formula & space group & theory & result \\
\hline
Al5C3N & P63/mmc & DFT-r2SCAN & formation energy -0.5 eV per atom \\
Mg9Zn2As4Te5 & No. 166 & r²SCAN+rVV10 & formation energy -0.8 eV per atom \\
Ir3Pt5P3 & No. 109 & DFT-r2SCAN & magnetic moment per atom 0.0 Bohr magnetons per atom \\
FrAc2SbTe2 & P-3m1 & DFT-HSE06 & calculated smallest valence-to-conduction band separation at the same k-point 1.80 eV; calculated band gap including spin-orbit coupling 1.09 eV \\